Calculated properties

r2SCAN run on Zr_Ni at the Σ3 (112)[1-10] STGB in CsCl-type NiAl, one Ni atom replaced by solute per 0.80 nm² of GB, 1.3 Å from the boundary plane (remark: not checked against measurements) finished: solute binding energy relative to a substitutional site in bulk NiAl, negative if bound = -0.82 eV